InSb (space group F-43m) doped with 4.5×10²⁰ cm⁻³ B occupying 3.12% of the In sublattice, without spin-orbit coupling, r2SCAN+rVV10 cell size and shape kept as before doping, periodically spaced neutral dopants; LAK on r2SCAN geometries (remark: not checked against measurements); change in energy on doping of the lowest level arising from the conduction band edge splitting -0.180 eV; spectral weight of the lowest level of the split conduction band edge 86 %; conduction band edge shift ΔE$_{c}$ on doping (second-lowest split level) 0.481 eV; spectral weight of the second-lowest sublevel of the split CBM 10 %
Be-doped 4H-SiC (P6₃mc, 1.56% of C sites substituted, 7.6×10²⁰ cm⁻³), ordered neutral k-site dopants, 4 Si neighbors, undoped-host lattice (r2SCAN), site sym. 3m, w/o SOC; HSE06 on r2SCAN geometries (remark: not checked against measurements; another form is close in energy, and other methods may prefer it); change in energy on doping of the lowest minority-spin level arising from the splitting of the conduction band edge 0.014 eV; minority-spin CB edge spectral weight in the lowest split component 59 %; energy shift on doping of the second-lowest component of the split conduction band minimum in the minority-spin channel 0.185 eV; CBM spectral weight in the second lowest of its split levels (minority spin) 33 %
substitutionally Ge-doped Zn$_{2}$SnO$_{4}$ (P$_{4122}$) (6.25% of Zn sites, 1.5×10²¹ cm⁻³), charge-neutral periodic doping, site bonded to 4 oxygen atoms, cell fixed to the undoped r2SCAN lattice, dopant site symmetry 2, no spin-orbit interaction; DFT-r2SCAN (remark: not checked against measurements; another form is close in energy, and other methods may prefer it; the conduction band edge is ill-defined); change in energy on doping of the lowest level arising from the conduction band edge splitting -0.839 eV; spectral weight of the lowest level of the split conduction band edge 60 %; conduction band edge shift ΔE$_{c}$ on doping (second-lowest split level) 0.860 eV; spectral weight of the second-lowest sublevel of the split CBM 39 %
In$_{2}$O$_{3}$ (cubic, Ia-3) with a substitutional Se content of 9.5×10²⁰/cm³ (3.12% of In lattice sites), charge-neutral periodic doping, site bonded to 6 oxygen atoms, cell fixed to the undoped r2SCAN lattice, dopant site symmetry 1, no spin-orbit interaction; DFT-r2SCAN (remark: not checked against measurements; another form is close in energy, and other methods may prefer it); change in energy on doping of the lowest level arising from the conduction band edge splitting -1.364 eV; spectral weight of the lowest level of the split conduction band edge 15 %; conduction band edge shift ΔE$_{c}$ on doping (second-lowest split level) 0.181 eV; spectral weight of the second-lowest sublevel of the split CBM 79 %
Ge:Se (Fd-3m, [Se] = 3.4×10²⁰ cm⁻³, 0.781% of Ge sites), neutral dopants on a regular lattice, r2SCAN cell of the dopant-free crystal, SOC off, L valley used for the CBM; LAK on r2SCAN geometries (remark: not checked against measurements; its carriers are neither clearly free nor bound); doping-induced conduction band edge shift ΔE$_{c}$ for the lowest split level (majority spin) -0.618 eV; spectral weight of the lowest level arising from conduction-band-edge splitting in the majority-spin channel 9 %; change in energy on doping of the second-lowest component of the split majority-spin conduction band edge -0.017 eV; spectral weight of the second-lowest level into which the conduction band edge splits, majority spin 81 %; shift on doping of the third-lowest level of the split conduction band edge (majority spin) 0.199 eV; SW of the third-lowest conduction-band-edge sublevel, majority spin 9 %
GaSb (F-43m) with Si on 1.56% of the Ga sites (2.7×10²⁰ cm⁻³), periodic array of neutral dopants, at the undoped r2SCAN+rVV10 lattice, no spin-orbit coupling; DFT-r2SCAN (remark: not checked against measurements); change in energy on doping of the lowest level arising from the conduction band edge splitting -0.091 eV; spectral weight of the lowest level of the split conduction band edge 77 %; conduction band edge shift ΔE$_{c}$ on doping (second-lowest split level) 0.100 eV; spectral weight of the second-lowest sublevel of the split CBM 20 %
BP (F-43m) at 3.12% C occupancy of the B site (1.3×10²¹ C atoms per cm³), neutral dopants arranged periodically, fixed undoped r2SCAN cell, without spin-orbit interaction; LAK on r2SCAN geometries (remark: not checked against measurements); change in energy on doping of the lowest level arising from the conduction band edge splitting -0.170 eV; spectral weight of the lowest level of the split conduction band edge 74 %; conduction band edge shift ΔE$_{c}$ on doping (second-lowest split level) 0.025 eV; spectral weight of the second-lowest sublevel of the split CBM 19 %
c-BN:S (F-43m) with S_N on 6.25% of N sites, 5.3×10²¹ cm⁻³, neutral dopants arranged periodically, fixed undoped r2SCAN cell, without spin-orbit interaction; LAK on r2SCAN geometries (remark: not checked against measurements); change in energy on doping of the lowest level arising from the conduction band edge splitting -0.649 eV; spectral weight of the lowest level of the split conduction band edge 32 %; conduction band edge shift ΔE$_{c}$ on doping (second-lowest split level) -0.420 eV; spectral weight of the second-lowest sublevel of the split CBM 66 %
ZnSe (space group F-43m) doped with 3.4×10²⁰ cm⁻³ Ga occupying 1.56% of the Zn sublattice, neutral dopants arranged periodically, fixed undoped r2SCAN cell, without spin-orbit interaction; DFT-r2SCAN (remark: not checked against measurements); change in energy on doping of the lowest level arising from the conduction band edge splitting -0.100 eV; spectral weight of the lowest level of the split conduction band edge 90 %; conduction band edge shift ΔE$_{c}$ on doping (second-lowest split level) 0.559 eV; spectral weight of the second-lowest sublevel of the split CBM 9 %
3C-SiC (F-43m) with Cd on 3.12% of the C sites (1.5×10²¹ cm⁻³), periodic array of neutral dopants, at the undoped r2SCAN lattice, no spin-orbit coupling; LAK on r2SCAN geometries (remark: not checked against measurements; its carriers are neither clearly free nor bound; the conduction band edge is ill-defined); change in energy on doping of the lowest minority-spin level arising from the splitting of the conduction band edge -0.254 eV; minority-spin CB edge spectral weight in the lowest split component 27 %; energy shift on doping of the second-lowest component of the split conduction band minimum in the minority-spin channel 0.232 eV; CBM spectral weight in the second lowest of its split levels (minority spin) 63 %
GaP (space group F-43m) doped with 7.7×10²⁰ cm⁻³ Ge occupying 3.12% of the Ga sublattice, neutral dopants arranged periodically, fixed undoped r2SCAN cell, without spin-orbit interaction; TASK on r2SCAN geometries (remark: not checked against measurements; its carriers are neither clearly free nor bound; the conduction band edge is ill-defined); change in energy on doping of the lowest minority-spin level arising from the splitting of the conduction band edge -0.157 eV; minority-spin CB edge spectral weight in the lowest split component 49 %; energy shift on doping of the second-lowest component of the split conduction band minimum in the minority-spin channel 0.032 eV; CBM spectral weight in the second lowest of its split levels (minority spin) 38 %; minority-spin ΔE$_{CB}$ of the third-lowest split conduction band edge level on doping 0.225 eV; w$_{3}$ of the split conduction band minimum (minority spin) 10 %
GaSb (space group F-43m) doped with 5.5×10²⁰ cm⁻³ N occupying 3.12% of the Sb sublattice, without spin-orbit coupling, r2SCAN+rVV10 cell size and shape kept as before doping, periodically spaced neutral dopants; DFT-r2SCAN (remark: not checked against measurements; the doped cell is a semimetal; the conduction band edge is ill-defined); change in energy on doping of the lowest level arising from the conduction band edge splitting -0.847 eV; spectral weight of the lowest level of the split conduction band edge 39 %; conduction band edge shift ΔE$_{c}$ on doping (second-lowest split level) 0.160 eV; spectral weight of the second-lowest sublevel of the split CBM 45 %
MgZnO$_{2}$ in space group Pmc2₁ with 3.12% Sn substitution on the Mg sublattice, 6.6×10²⁰ cm⁻³, ordered alloy, periodically repeated neutral dopants, lattice constants fixed at the undoped r2SCAN values, no SOC; LAK on r2SCAN geometries (remark: not checked against measurements; the conduction band edge is ill-defined); change in energy on doping of the lowest level arising from the conduction band edge splitting -1.321 eV; spectral weight of the lowest level of the split conduction band edge 21 %; conduction band edge shift ΔE$_{c}$ on doping (second-lowest split level) 0.275 eV; spectral weight of the second-lowest sublevel of the split CBM 77 %
3C-SiC (F-43m) with Ti on 6.25% of the Si sites (3.0×10²¹ cm⁻³), periodic array of neutral dopants, at the undoped r2SCAN lattice, no spin-orbit coupling; TASK on r2SCAN geometries (remark: not checked against measurements); change in energy on doping of the lowest level arising from the conduction band edge splitting -3.031 eV; spectral weight of the lowest level of the split conduction band edge 7 %; conduction band edge shift ΔE$_{c}$ on doping (second-lowest split level) 0.014 eV; spectral weight of the second-lowest sublevel of the split CBM 84 %
InAlP2 (P-4m2) with Te on 3.12% of the P sites (6.8×10²⁰ cm⁻³), ordered alloy, periodic array of neutral dopants, at the undoped r2SCAN lattice, no spin-orbit coupling; DFT-r2SCAN (remark: not checked against measurements); change in energy on doping of the lowest level arising from the conduction band edge splitting -0.172 eV; spectral weight of the lowest level of the split conduction band edge 44 %; conduction band edge shift ΔE$_{c}$ on doping (second-lowest split level) 0.026 eV; spectral weight of the second-lowest sublevel of the split CBM 50 %
GaSb (F-43m) with S on 6.25% of the Sb sites (1.1×10²¹ cm⁻³), periodic array of neutral dopants, at the undoped r2SCAN+rVV10 lattice, no spin-orbit coupling; HSE06 on r2SCAN geometries (remark: not checked against measurements); change in energy on doping of the lowest level arising from the conduction band edge splitting -0.520 eV; spectral weight of the lowest level of the split conduction band edge 79 %; conduction band edge shift ΔE$_{c}$ on doping (second-lowest split level) 0.796 eV; spectral weight of the second-lowest sublevel of the split CBM 12 %